{"compound": "BaBi₂O₃S₃", "space_group": "Cm", "method": "DFT (LDA)", "remark": "doubtful: the cell and its end members may not have kept one structure", "ΔH_mix relative to BaBi₂O₆ (P3̄1m) and BaBi₂S₆ (P3̄1m) [meV atom⁻¹]": -39.11}